Simulation summary

| Formula | System | Method | Remark | Result |
|---|---|---|---|---|
| Ti-doped m-ZrO2 (P21/c), 6.25 cat% Ti | on a (001) polar-phase template at -2% epitaxial strain, in its own energetically favored orientation, one Zr30Ti2O64 quasirandom configuration | HSE06 on r²SCAN+rVV10 geometries | not checked against measurements | computed band-gap energy (counting any defect levels) 4.81 eV |
| monoclinic polymorph of HfO2 (space group P21/c) | coherent with the (001) plane of the polar phase at -3% biaxial strain, in its own most stable orientation | HSE06 on r²SCAN+rVV10 geometries | not checked against measurements | computed band-gap energy 5.73 eV |